transition-state theory on ωB97M-V//r2SCAN+rVV10 gives tris(dimethylamino)silane adsorbed on NH₂/NH-terminated amorphous Si₃N₄ (4.3 NH₂/nm², 4.3 NH/nm²) (slab cell with a surface area of 1.16 nm²) (remark: not checked against measurements; one patch of a glass that a learned potential made; the reference surface relaxed to a lower form; the slab has a lower form) an Arrhenius desorption activation energy of the intact molecule at 250 °C of 0.80 eV, a common logarithm of k_des in s⁻¹ for the molecularly adsorbed species leaving intact at 150 °C of 8.6, a common logarithm of k_des in s⁻¹ for the molecularly adsorbed species leaving intact at 250 °C of 10.4, a common logarithm of k_des in s⁻¹ for the molecularly adsorbed species leaving intact at 350 °C of 11.7 and a common logarithm of k_des in s⁻¹ for the molecularly adsorbed species leaving intact at 450 °C of 12.5.
transition-state theory on r2SCAN+rVV10 predicts that WCl5 adsorbed on a full inhibitor layer of (dimethylamino)trimethylsilane (bound by SiMe3(NMe2) + H* → SiC3H9* + C2H7N; 2.7 per nm²), less one molecule per cell, on amorphous Al2O3 with 7.2 OH per nm² (1.11 nm² cell) (remark: not checked against measurements; one patch of a glass that a learned potential made; the slab has a lower form; with estimated vibrations) has an Arrhenius desorption activation energy of the intact molecule at 400 °C of 1.42 eV, a log10 of the desorption prefactor of the molecularly adsorbed species in s⁻¹ at 400 °C of 18.1, a common logarithm of k_des in s⁻¹ for the molecularly adsorbed species leaving intact at 250 °C of 4.4, a common logarithm of k_des in s⁻¹ for the molecularly adsorbed species leaving intact at 400 °C of 7.4 and a common logarithm of k_des in s⁻¹ for the molecularly adsorbed species leaving intact at 550 °C of 9.4.
transition-state theory on ωB97M-V//r2SCAN+rVV10 gives (1,3-cyclohexadiene)(p-cymene)ruthenium adsorbed on a full inhibitor layer of (dimethylamino)trimethylsilane (bound by SiMe3(NMe2) + H* → SiC3H9* + C2H7N; 2.8 per nm²), less one molecule per cell, on a-SiO₂ with an OH site density of 4.1 sites/nm² (slab cell with a surface area of 1.45 nm²) (remark: not checked against measurements; one patch of a glass that a learned potential made; the slab has a lower form; with estimated vibrations) an Arrhenius desorption activation energy of the intact molecule at 250 °C of 0.95 eV, a common logarithm of k_des in s⁻¹ for the molecularly adsorbed species leaving intact at 150 °C of 7.6, a common logarithm of k_des in s⁻¹ for the molecularly adsorbed species leaving intact at 250 °C of 9.8 and a common logarithm of k_des in s⁻¹ for the molecularly adsorbed species leaving intact at 350 °C of 11.3.
transition-state theory on optB88-vdW//r2SCAN+rVV10 gives (ethylcyclopentadienyl)(pyrrolyl)ruthenium adsorbed on a full inhibitor layer of bis(dimethylamino)dimethylsilane (bound by SiMe2(NMe2)2 → SiC6H17N2* + ½ H2; 1.9 per nm²), less one molecule per cell, on clean ruthenium (0001) surface (slab cell with a surface area of 1.57 nm²) (remark: not checked against measurements; with estimated vibrations) an Arrhenius desorption activation energy of the intact molecule at 250 °C of 1.60 eV, a common logarithm of k_des in s⁻¹ for the molecularly adsorbed species leaving intact at 150 °C of -1.0, a common logarithm of k_des in s⁻¹ for the molecularly adsorbed species leaving intact at 250 °C of 2.7 and a common logarithm of k_des in s⁻¹ for the molecularly adsorbed species leaving intact at 350 °C of 5.1.
transition-state theory on r2SCAN+rVV10 gives MoF6 adsorbed on clean tungsten (110) surface (slab cell with a surface area of 1.13 nm²) an Arrhenius desorption activation energy of the intact molecule at 250 °C of 3.40 eV, a log10 of the desorption prefactor of the molecularly adsorbed species in s⁻¹ at 250 °C of 16.4, a common logarithm of k_des in s⁻¹ for the molecularly adsorbed species leaving intact at 150 °C of -24.1, a common logarithm of k_des in s⁻¹ for the molecularly adsorbed species leaving intact at 250 °C of -16.4, a common logarithm of k_des in s⁻¹ for the molecularly adsorbed species leaving intact at 350 °C of -11.1 and a common logarithm of k_des in s⁻¹ for the molecularly adsorbed species leaving intact at 450 °C of -7.4.
transition-state theory on rev-vdW-DF2//r2SCAN+rVV10 predicts that trichloro(cyclopentadienyl)hafnium adsorbed on amorphous HfO2 with 6.7 OH per nm² (1.19 nm² cell) (remark: not checked against measurements; one patch of a glass that a learned potential made) has an Arrhenius desorption activation energy of the intact molecule at 250 °C of 1.82 eV, a common logarithm of k_des in s⁻¹ for the molecularly adsorbed species leaving intact at 150 °C of -2.5, a common logarithm of k_des in s⁻¹ for the molecularly adsorbed species leaving intact at 250 °C of 1.7, a common logarithm of k_des in s⁻¹ for the molecularly adsorbed species leaving intact at 350 °C of 4.5 and a common logarithm of k_des in s⁻¹ for the molecularly adsorbed species leaving intact at 450 °C of 6.5.